{"compound": "CrMoCN", "space_group": "P3m1, trigonal", "system": "(11-20) slab, film 5.6 angstroms in thickness", "method": "vdW-DF-cx", "remark": "doubtful", "density of states within about 0.2 eV of the Fermi level [states/eV per atom]": 0.675}
{"compound": "FeSe", "space_group": "P6_3/mmc, hexagonal", "method": "LDA", "density of states within about 0.2 eV of the Fermi level [states/eV per atom]": 1.142, "mean Fermi velocity [10⁵ m/s]": 2.759, "spin polarisation near the Fermi level [%]": -34.30, "largest spin moment on one atom [μB]": 1.635}
{"compound": "CoNiGeSi", "space_group": "Pmc21", "system": "(010) surface, 17.5 Å film", "method": "RPBE", "density of states within about 0.2 eV of the Fermi level [states/eV per atom]": 0.356}
{"compound": "TaTe2", "space_group": "R-3m, rhombohedral", "method": "r2SCAN+rVV10", "density of states within about 0.2 eV of the Fermi level [states/eV per atom]": 0.591, "mean Fermi velocity [10⁵ m/s]": 5.350}
{"compound": "WMo2", "space_group": "I4/mmm, tetragonal", "system": "(1 1 0) slab, film 4.4 angstroms in thickness", "method": "PBEsol", "density of states within about 0.2 eV of the Fermi level [states/eV per atom]": 0.969}
{"compound": "PdNiSi2", "space_group": "Pmn2_1, orthorhombic", "method": "PBEsol", "density of states within about 0.2 eV of the Fermi level [states/eV per atom]": 0.290}
{"compound": "CoNi2", "space_group": "C2/m, monoclinic", "method": "PBEsol", "density of states within about 0.2 eV of the Fermi level [states/eV per atom]": 1.214, "spin polarisation near the Fermi level [%]": -73.94, "largest spin moment on one atom [μB]": 1.648}
{"compound": "FeMnSSe", "space_group": "R3m, rhombohedral", "system": "(11-20) slab, film 7.0 angstroms in thickness", "method": "WC", "remark": "doubtful", "density of states within about 0.2 eV of the Fermi level [states/eV per atom]": 0.741, "spin polarisation near the Fermi level [%]": -10.95, "largest spin moment on one atom [μB]": 3.323}